Bi₂FeZr₃Sc₃ (space group P-62m), point defect W(Zr), 11.1% W substitution | PBEsol | density of states within about 0.4 eV of the Fermi level: 1.057 states/eV per atom
NbMo2N3 (space group P6322) | HSE06 | volume: 10.0 Å³ per atom
tetragonal rutile VO₂, point defect Lu(V), site fraction 1/8 | r2SCAN-L (remark: doubtful: it includes the strain energy of another functional's geometry) | substitution energy: -1.77 eV
Tl3Cu3Ta2S8 (space group P1), Cd substituting for Cu (site 2 of 2), 1 in 6 | HSE06 | computed widest gap near the Fermi level: 1.496 eV | computed gap between filled and empty levels: 0.664 eV | net spin moment of the cell: 1 μB | largest spin moment on one atom: 0.123 μB
Co3AuSn2, (10-10) film, about 11 Å thick (on the ordered crystal's own axes), with Bi for the outermost Sn | r²SCAN | magnetic moment: 0.73 μB per atom
VP₂O₇ (space group P1), point defect Cl(O) (site 2 of 4), site fraction 1/28 | r²SCAN | net spin moment of the cell: 5 μB | largest spin moment on one atom: 1.415 μB
CuHf₆Te₂, (10-10) thin film, ~13 Å thick, indexed on the ordered crystal's axes, outermost Hf replaced by Ti | HSE06 | computed band gap: 0.00 eV
Ti₂NbTe₆ (space group C2/m), two-dimensional (2D) nanosheet, 2-layer stack | MS-PBEl | computed band gap: 0.00 eV
PdCo₂Fe₂ (space group I4/mmm) | PBEsol | magnetic moment: 1.78 μB per atom
(10-10) AlCo₄W surface (space group P-3m1), 4.0 Å thick film | HISS (remark: doubtful: it includes the strain energy of another functional's geometry) | surface energy: 1.86 J/m²
(100) MnB surface (space group Cmcm), 7.3 Å thick film | HSE06 | work function: 4.05 eV
RuMgAs (space group P4/nmm), point defect Vac(Ru)⁰, supercell size: 24 atoms | r²SCAN | density of states within about 0.4 eV of the Fermi level: 0.454 states/eV per atom
HfCaO₃ (space group Imma), point defect Vac(Ca)⁰, supercell size: 30 atoms | Hartree-Fock | net spin moment of the cell: 2 μB | largest spin moment on one atom: 0.791 μB
Ag4Fe2Sn2Se7S (space group Pm) | PET-OMat-S (machine-learned potential) (remark: not the ground state) | formation energy: -0.22 eV per atom
Mg2NbPd3 (space group P4/mmm), (110) surface, 10.3 Å film | r²SCAN (remark: doubtful) | density of states within about 0.2 eV of the Fermi level: 0.482 states/eV per atom
SnTi₃H (space group Pm-3m), point defect Vac(H)⁰, supercell size: 35 atoms | r2SCAN+SOC | density of states within about 0.4 eV of the Fermi level: 0.983 states/eV per atom